RPBE//rev-vdW-DF2 predicts that the decomposition of surface-bound COOH to surface-bound COH and oxygen adatom on Mo(111) has an activation barrier from the adsorbed reactant of 1.19 eV.
r²SCAN+rVV10//rev-vdW-DF2 predicts that the decomposition of surface-bound CCOH to surface-bound CCO and hydrogen adatom on Ru(0001) (remark: the same calculation in rev-vdW-DF2 missed its lab check) has an activation barrier from the adsorbed reactant of 1.14 eV.
optB88-vdW//rev-vdW-DF2 predicts that the decomposition step of surface-bound cyclic CH(O)CH2CHCHCHCH to cyclic CH(O)CHCHCHCHCH plus adsorbed H on Rh(111) (remark: the same calculation in rev-vdW-DF2 missed its lab check; the saddle is mainly another motion than the bond's breaking) has an activation barrier from the adsorbed reactant of 0.46 eV.
RPBE//rev-vdW-DF2 gives the reaction CO2* → CO* + O* on Si-terminated TaSi2(10-12) (remark: the surface itself rearranges; the reactant is unbound in this method, so this means little) an activation barrier from the adsorbed reactant of 0.26 eV.
optB88-vdW//rev-vdW-DF2 predicts that the decomposition of surface-bound O2 to 2 surface-bound oxygen atoms on the Ir(111) facet (remark: the same calculation in rev-vdW-DF2 missed its lab check) has an activation barrier from the adsorbed reactant of 0.10 eV and an energy of the transition state relative to the gas-phase reactant of -1.51 eV.
RPBE//rev-vdW-DF2 predicts that *CH2CCHCCH2 → *CH2CCHCCH + *H on the Ni/Si-terminated NiSi(111) facet (remark: the surface itself rearranges) has an activation barrier from the adsorbed reactant of 1.38 eV.
optB88-vdW//rev-vdW-DF2 predicts that the reaction Ti(CH3CH(CH3)O)(NH3)* → Ti(CH3CH(CH3)O)* + NH3* on N/Ti-terminated TiN(100) (remark: the same calculation in rev-vdW-DF2 missed its lab check) has an activation barrier from the adsorbed reactant of 0.70 eV.
RPBE//rev-vdW-DF2 gives the elementary step C2H6* + * → C2H5* + H* on C54-TiSi2(111) with Si termination (remark: the reactant is unbound in this method, so this means little) an activation barrier from the adsorbed reactant of 1.74 eV.
RPBE//rev-vdW-DF2 gives Cl loss from cyclo[CH(SiCl2)CHCHCHCH]* to the surface, giving cyclo[CH(SiCl)CHCHCHCH]* + Cl*, on Co/Si-terminated CoSi2(110) an activation barrier from the adsorbed reactant of 0.26 eV.
rev-vdW-DF2 gives *AlH2Cl → *AlHCl + *H on theta-CuAl2(001) (Al-terminated) (remark: this method missed its lab check) an activation barrier from the adsorbed reactant of 0.38 eV and an energy of the transition state relative to the gas-phase reactant of -1.39 eV.
r²SCAN+rVV10//rev-vdW-DF2 gives dissociation of adsorbed SiH2Cl2 into SiHCl2* and H* on Si-terminated Mo3Si(110) (remark: the same calculation in rev-vdW-DF2 missed its lab check; the top lies below the separated reactants or products) an activation barrier from the adsorbed reactant of 0.19 eV and an energy of the transition state relative to the gas-phase reactant of -1.48 eV.
rev-vdW-DF2 gives the splitting of surface-bound H2O into adsorbed OH and one hydrogen adatom on the silicon-terminated (112) face of tetragonal MoSi2 precovered with 14.5 oxygen atoms per square nanometer (surface cell area 1.24 nm²) (remark: this method missed its lab check on clean surfaces' barriers; the surface itself rearranges; the layer has a lower arrangement that the search missed; the barrier may be too high, as the path starts above the reactants' lowest state; the layer rearranges into a higher form than its reference, and a lower one may exist; may include a further rebuilding of the surface) an activation barrier from the adsorbed reactant of 1.54 eV.
r²SCAN+rVV10//rev-vdW-DF2 gives the surface reaction Mo(NH2)Br2(ads) → Mo(HBr)(NH)Br(ads) on Mo/N-terminated β-Mo2N(001) (remark: the same calculation in rev-vdW-DF2 missed its lab check; only an estimate, as no saddle converged) an activation barrier from the adsorbed reactant of 2.36 eV.
rev-vdW-DF2 predicts that Al(Me-amd)(CH3)* → Al(CH3)* + Me-amd* on Al/Sc-terminated Al3Sc(111) (Me-amd: N,N'-dimethylacetamidinate) (remark: this method missed its lab check; DFT didn't follow the whole path) has an activation barrier from the adsorbed reactant of 0.36 eV.
r²SCAN+rVV10//rev-vdW-DF2 predicts that the decomposition of surface-bound AlHI2 to surface-bound AlHI and iodine adatom on Cu(111) (remark: the same calculation in rev-vdW-DF2 missed its lab check) has an activation barrier from the adsorbed reactant of 0.06 eV and an energy of the transition state relative to the gas-phase reactant of -2.69 eV.